{"compound": "amorphous HfO2 surface with OH at an areal density of 6.7 nm⁻²", "system": "surface Hf atom (bonded to 6 O, and to Cl of the adsorbate; 3.1 Å below the adsorbate-free surface's top heavy atom) beside the adsorbed product of the step O-H* + ZrCl4 → O-ZrCl3* + HCl, areal coverage of 0.84 per square nanometer", "method": "r2SCAN+rVV10", "remark": "one small patch, and a learned potential made the glass; the product may have lower forms", "shortest Hf–O bond length [angstrom]": 2.04, "maximum Hf–O bond length [angstrom]": 2.23, "Hf–Cl bond length to the adsorbate [angstrom]": 2.86}